Calculated properties

| crystal | symmetry | theory | result |
|---|---|---|---|
| KAsTeS | Cc, #9 | r2SCAN+rVV10 | density 3.68 g/cm³; energy above competing phases 9 meV/atom; cohesive energy 3.05 eV/atom |
| SrPt<sub>4</sub>P<sub>6</sub> | C2/c, #15 | DFT-r2SCAN | density 9.15 g/cm³; energy above competing phases -25 meV/atom; cohesive energy 5.01 eV/atom |
| ZrNbSi<sub>2</sub>P<sub>5</sub> | R3m, #160 | r2SCAN+D4 | density 3.78 g/cm³; states at Fermi level 0.447 per eV per atom |
| BeAl<sub>4</sub>S<sub>7</sub> | C2/m, #12 | DFT-r2SCAN | density 2.68 g/cm³; energy above competing phases 97 meV/atom; cohesive energy 4.39 eV/atom |
| TiNiSb<sub>2</sub> | P-3m1, #164 | DFT-PBEsol | density 7.74 g/cm³; energy above competing phases 114 meV/atom; states at Fermi level 0.67 per eV per atom |
| MgCoAlO<sub>4</sub> | P4<sub>1</sub>22, #91 | r2SCAN+U | density 4.38 g/cm³; energy above competing phases -5 meV/atom |
| MgZnGe<sub>3</sub>Te<sub>5</sub> | R3m, #160 | r2SCAN+rVV10 | density 5.48 g/cm³; energy above competing phases 57 meV/atom; cohesive energy 3.10 eV/atom |
| CsAl(CN<sub>2</sub>)<sub>2</sub> | P4<sub>1</sub>22, #91 | DFT-r2SCAN | density 2.71 g/cm³; energy above competing phases -40 meV/atom; cohesive energy 5.47 eV/atom |
| Pt<sub>2</sub>HfO<sub>6</sub> | Cmmm, #65 | DFT-r2SCAN | density 10.68 g/cm³; energy above competing phases 57 meV/atom; cohesive energy 5.49 eV/atom |
| LiMnIr<sub>6</sub> | Fm-3m, #225 | DFT-r2SCAN | density 18.43 g/cm³; energy above competing phases 117 meV/atom; cohesive energy 6.05 eV/atom; states at Fermi level 0.95 per eV per atom |
| Ta<sub>2</sub>O<sub>3</sub>F<sub>3</sub> | Pm-3m, #221 | DFT-r2SCAN | density 6.27 g/cm³; energy above competing phases 25 meV/atom; cohesive energy 6.61 eV/atom; states at Fermi level 0.26 per eV per atom |
| Ba3Hf4Ta4O21 | P3c1 | DFT-r2SCAN | density 7.99 g/cm³; energy above competing phases 24 meV/atom; cohesive energy 7.31 eV/atom |
| Ba<sub>8</sub>Mn<sub>4</sub>O<sub>13</sub> | C2, #5 | r2SCAN+U | density 5.85 g/cm³ |
| TiAgIn | F-43m | DFT-r2SCAN | density 7.20 g/cm³; energy above competing phases 245 meV/atom; cohesive energy 3.25 eV/atom |
| Re<sub>5</sub>Os<sub>8</sub>Cu | P-6m2, #187 | DFT-r2SCAN | density 21.10 g/cm³; energy above competing phases 75 meV/atom; cohesive energy 7.63 eV/atom; states at Fermi level 0.53 per eV per atom |
| VW<sub>2</sub>B<sub>3</sub> | Cmcm, #63 | r2SCAN+D4 | density 12.71 g/cm³; energy above competing phases -3 meV/atom; states at Fermi level 0.40 per eV per atom |